Simulation summary

clean Ru(0001), reaction HfCp(NMe2)3 → C11H22HfN3* + H* (by C-H scission; HfCp(NMe2)3 = (cyclopentadienyl)tris(dimethylamido)hafnium) at a full inhibitor layer of hexafluoroacetylacetone (enol) (bound by Hhfac → C5HO2F6* + ½ H2; 2.5 per nm²), less one molecule per cell,, in-plane cell area 1.57 nm², pressure of the gas 10 Pa / transition-state theory on rev-vdW-DF2//r2SCAN+rVV10 (remark: not checked against measurements; a product has no bond to the surface, and might desorb; with estimated vibrations) / log10 of the reverse rate constant in s⁻¹ (250 °C): 8.0
a-HfO2 (6.7 OH/nm²), reaction toluidine → toluidine* (which only swaps a proton with the surface; toluidine = p-toluidine), in-plane cell area 1.19 nm², pressure of the gas 10 Pa / transition-state theory on ωB97M-V//r2SCAN+rVV10 (remark: r2SCAN+rVV10 missed its lab check on sticking probabilities; one patch of a glass that a learned potential made; other bonds change too; the step only swaps a proton, and leaves the molecule whole) / log10 of the reverse rate constant in s⁻¹ (250 °C): 1.3